{"formula": "PtSTe", "sg": "P21/m, #11", "case": "(001) face, t_film = 13.4 Å", "xc": "MACE-MPA-0 (machine-learned potential)", "surface energy [J/m²]": 0.87}
{"formula": "La6SiGe2Se3", "sg": "C2/m", "xc": "HISS", "calculated gap between filled and empty levels [eV]": 0.000}
{"formula": "Fe3Pt2Ni", "sg": "C2/m, #12", "case": "(010) face, t_film = 7.9 Å", "xc": "r2SCAN+rVV10", "density of states within about 0.2 eV of the Fermi level [states/eV per atom]": 0.601, "spin polarisation near the Fermi level [%]": -47.82, "largest spin moment on one atom [μB]": 3.267}
{"formula": "ScMnGe", "sg": "I4/mmm, #139", "case": "(001) face, t_film = 20.1 Å", "xc": "LDA", "remark": "doubtful: it includes the strain energy of another functional's geometry", "surface energy [J/m²]": 0.99}
{"formula": "NbAu2", "sg": "P6/mmm, #191", "case": "substitutional Hf impurity at the Nb site, substitution level 1/9", "xc": "r2SCAN-L", "density of states within about 0.4 eV of the Fermi level [states/eV per atom]": 0.371}
{"formula": "Co5Te6", "sg": "R-3, #148", "xc": "r²SCAN", "remark": "doubtful: a missing or small moment may come from starting with too little spin, or none", "density of states within about 0.4 eV of the Fermi level [states/eV per atom]": 0.705, "shear modulus (Hill average) [GPa]": 52.66, "Young's modulus (Hill average) [GPa]": 134.8, "elastic constant C11 [GPa]": 188.4, "elastic constant C12 [GPa]": 69.53, "elastic constant C13 [GPa]": 69.29}
{"formula": "Y2Ir3GaSi4", "sg": "C222", "case": "Pb substituting for Si (site 3 of 3), 1 in 12", "xc": "r2SCAN+rVV10", "remark": "doubtful: it includes the strain energy of another functional's geometry", "substitution energy [eV]": 1.59}
{"formula": "Ir3Ni", "sg": "Pmmm, #47", "case": "(110) face, t_film = 6.5 Å", "xc": "HSE06", "work function [eV]": 5.31}
{"formula": "gamma-Nb4N3", "sg": "I4/mmm", "case": "Co substituting for Nb (5-fold site), 1 in 20", "xc": "r²SCAN", "lattice constant a [Å]": 4.385, "lattice constant c [Å]": 8.603, "mean distance from the doped site to its 5 nearest neighbours [Å]": 2.276, "change in volume per atom [%]": -0.644}
{"formula": "VW2Si6", "sg": "C222, #21", "xc": "LDA (VWN)", "density of states within about 0.2 eV of the Fermi level [states/eV per atom]": 0.284}
{"formula": "Hf2Ti2SnS10", "case": "substitutional As impurity at the S site (next to 1 Sn and 2 Ti) in a sheet, substitution level 1/30", "xc": "WC", "remark": "doubtful: it includes the strain energy of another functional's geometry", "substitution energy [eV]": 2.25}
{"formula": "NbCo2Te3", "sg": "P21/m, #11", "xc": "HSE06", "density of states within about 0.4 eV of the Fermi level [states/eV per atom]": 0.179, "largest spin moment on one atom [μB]": 1.976}
{"formula": "ScGa3Al2N6", "sg": "R3, #146", "case": "substitutional P impurity at the N site (site 2 of 4), substitution level 1/24", "xc": "r2SCANh", "calculated widest gap near the Fermi level [eV]": 3.701, "calculated gap between filled and empty levels [eV]": 3.701}
{"formula": "Cs3Bi2Cl9", "sg": "P321, #150", "case": "(0001) face, t_film = 9.4 Å", "xc": "LDA", "remark": "doubtful: it includes the strain energy of another functional's geometry", "surface energy [J/m²]": 0.11}
{"formula": "Ag2CdSiS2Se2", "sg": "C2, #5", "case": "substitutional Mg impurity at the Ag site, substitution level 1/8", "xc": "r²SCAN", "lattice constant a [Å]": 12.83, "lattice constant b [Å]": 5.782, "lattice constant c [Å]": 5.782, "mean distance from the doped site to its 4 nearest neighbours [Å]": 2.531, "change in volume per atom [%]": 0.981}
{"formula": "Cu2ZnSiS3Se", "sg": "Cm", "case": "(010) surface, 3.7 Å film", "xc": "r²SCAN", "ionization potential [eV]": 5.81}
{"formula": "HfPt2S3Se3", "sg": "Cm", "case": "sheet, 3 layers", "xc": "r2SCAN+D3(BJ)", "remark": "doubtful", "electron affinity [eV]": 5.29}
{"formula": "Ti2CrMoC4", "sg": "P-1, #2", "xc": "PBEsol+DMFT", "largest lasting moment of a d shell in the paramagnet [μB]": 0.773, "largest instantaneous moment of a d shell [μB]": 2.073}
{"formula": "ZrNbSb", "sg": "I4/mmm", "case": "(001) surface, 7.4 Å film", "xc": "PET-OMAD-S (machine-learned potential)", "surface energy [J/m²]": 0.89}
{"formula": "Zr3TiV6Ir2", "sg": "R3m, #160", "xc": "r2SCAN+SOC", "volume [Å³ per atom]": 16.1}
{"formula": "Bi2Ge3O9", "sg": "P63/m, #176", "case": "substitutional Ti impurity at the Bi site, substitution level 1/4", "xc": "rVV10", "net spin moment of the cell [μB]": 1, "largest spin moment on one atom [μB]": 0.625}
{"formula": "CdHgIn8Sb8Se2", "sg": "Cm, #8", "xc": "optPBE-vdW", "energy of formation [eV per atom]": -0.14}
{"formula": "Mg3RhCu2", "sg": "P4/mmm", "case": "(110) surface, 6.6 Å film", "xc": "PBEsol", "surface energy [J/m²]": 1.31}
{"formula": "HfTi2Al4", "sg": "I4/mmm, #139", "case": "(101) face, t_film = 12.4 Å", "xc": "SOGGA", "density of states within about 0.2 eV of the Fermi level [states/eV per atom]": 0.908}